| Crystal | Space group | Case | Method | Calculated smallest direct gap [eV] |
|---|---|---|---|---|
| Sn2SrSe3 | Immm | +2.4% uniaxial strain along [010] | HSE03 | 1.074 |
| HfIn2SiO7 | Cm | -0.8% uniaxial strain along [001] | DFT (LDA) | 2.677 |
| Pb5Sn2Se7 | Immm | Immm order with 29% unlike pairs | DFT-HSE06 | 0.400 |
| Ag3SO4F | P-43m | -3.6% biaxial strain in the (001) plane | DD-RSH-CAM | 5.660 |